Q: What does hybrid DFT (HSE06) give for an O atom (bonded to 2 Si at 1.62 to 1.65 Å with an angle of 132°; 3.1 Å from the defect's centre; 1.5 Å into the amorphous SiO2 from the interface) at a Si dangling bond (backed by three Si, a centre of the Pb family) (charge 0; spin moment 1 μB; 0.9 Å into the Si from the interface) in a stack of SiO2 on Si(001) (model 3) (remark: one small model of the interface)?
A: The ground-state intrinsic atomic orbital (IAO) charge on the oxygen atom is -0.91 e.

Task: estimate the ωB97X-D3(BJ) result for the reactant complex of the gas-phase ligand exchange Ru(EtCp)(dmpd) + AlH3 → RuH(dmpd) + AlH2(EtCp) (singlet; dmpd: 2,4-dimethylpentadienyl).
Answer: length of the Ru–C bond that is cleaved in the reaction 2.18 Å, Ru–C Mayer BO (bond cleaved in the reaction) 2.35, length of the Al–H bond that is cleaved in the reaction 1.61 Å, Al–H Mayer BO (bond cleaved in the reaction) 0.92, distance between the Ru and H atoms that become bonded in the reaction 3.44 Å and Ru-H MBO (bond formed on reaction) 0.04